| formula | case | method | remark | result |
|---|---|---|---|---|
| amorphous 5:1:6 indium-gallium-zinc oxide | In atom (with a share of the trapped electrons; neighbours O at 2.06, 2.13, 2.25 and 2.27 Å; nearest metal Zn at 3.18 Å; 1.96 Å from the defect) at an O vacancy holding one H (charge -1; as H on metal; the missing O was bonded to 1 In, 1 Ga and 1 Zn; nearest metals In at 1.7 Å, In at 2.0 Å, In at 2.3 Å, Zn at 2.3 Å and Zn at 3.7 Å) | r²SCAN | not checked against measurements; a learned potential made the glass; the structure isn't a minimum in HSE06; metals trap two of the electrons, and in HSE06 such forms are almost never as stable as charge +1; without the cell's charged background, about 0.2 eV higher per unit of positive charge; with the core hole its sign may differ | In 1s binding energy shift in the initial-state approximation, relative to the In mean in the pristine film 0.19 eV; In 1s binding energy shift in the initial-state approximation, relative to the same atom without the defect 0.17 eV |
| the gas-phase dissociative electron attachment e⁻ + SnI → Sn + I⁻ | - | PBE0-D3(BJ)//ωB97X-D3(BJ) | not checked against measurements; an atom's spin-orbit lowering may be too small | thermochemical threshold Eth(0 K) -0.13 eV |
| wurtzite aluminum nitride | magnesium incorporated on the aluminum sublattice, charge 0, spin 1/2, about C3v symmetry, nucleus: Al with 4 N at 1.89 to 1.90 Å, 2.87 Å from the atom with the most spin | r2SCAN on HSE06 geometries | rough, as it's sensitive to the k-mesh; the isotropic part lacks core polarization | isotropic ²⁷Al HFCC 5.83 MHz; ²⁷Al dipolar hyperfine coupling b (A∥ = a_iso + 2b) 0.40 MHz |
| clean Mo(110) surface | reaction SiH3(NiPr2) → SiH2(NiPr2)* + H* (SiH3(NiPr2) = (diisopropylamino)silane) at a full inhibitor layer of aniline (bound by aniline → C6H6N* + ½ H2; 2.6 per nm²), 1.54 nm² surface unit cell, gas-phase pressure of 10 Pa | transition-state theory on rev-vdW-DF2//r2SCAN+rVV10 | not checked against measurements; a product has no bond to the surface, and might desorb; other bonds change too; with estimated vibrations | log₁₀ of the net reaction rate per surface site (s⁻¹) at 150 °C, side reactions ignored -12.1; log₁₀ of the net reaction rate per surface site (s⁻¹) at 250 °C, side reactions ignored -10.2; log₁₀ of the net reaction rate per surface site (s⁻¹) at 350 °C, side reactions ignored -8.8 |
| polar orthorhombic (Pca21) HfO2 with Ca on 6.25% of the cation sites and compensating vacancies on 3.12% of the O sites | (111) film at -2% biaxial strain, one quasi-random Hf30Ca2O62 cell | PBEsol | not checked against measurements | calculated Eg (counting any defect levels) 3.6 eV |
| amorphous 1:3:2 indium-gallium-zinc oxide | O atom (bonded to 1 In, 1 Ga and 1 Zn; 2.79 Å from the defect) at an O vacancy holding one H (charge -1; as H on metal; the missing O was bonded to 2 Ga and 1 Zn; nearest metals Zn at 1.2 Å, Ga at 1.8 Å, Ga at 2.2 Å, Zn at 3.1 Å and Zn at 3.6 Å) | r²SCAN | such values missed their lab check; a learned potential made the glass; metals trap two of the electrons, and in HSE06 such forms are almost never as stable as charge +1; includes a lasting rearrangement of the glass | C_Q (e²qQ/h) of ¹⁷O 4.46 MHz; asymmetry parameter η of the electric field gradient tensor 0.37 |
| free pair of neutral tungsten and mercury atoms | lowest-lying state found, measured from the free-atom dissociation limit | scalar-relativistic Hartree-Fock | not checked against measurements; lacks spin-orbit coupling, which matters here | interatomic potential energy U(r) at r = 2 Å 6.881 eV; interatomic potential energy U(r) at r = 2.2 Å 3.195 eV; interatomic potential energy U(r) at r = 2.4 Å 1.429 eV; interatomic potential energy U(r) at r = 2.6 Å 0.612 eV; interatomic potential energy U(r) at r = 2.8 Å 0.252 eV |
| subsurface interstitial H under the Al-terminated γ-TiAl(110) surface | indices of the four-atom cell, 1.5 H atoms/nm², most stable site up to 2.15 Å deep | r2SCAN+rVV10 on rescaled rev-vdW-DF2 geometries | the same calculation in rev-vdW-DF2 missed its lab check on pure metals; the slab may have a lower magnetic state | dissolution energy of hydrogen (reference: 0.5 H2 gas, negative means exothermic) -0.09 eV; energy relative to adsorbed H 0.50 eV |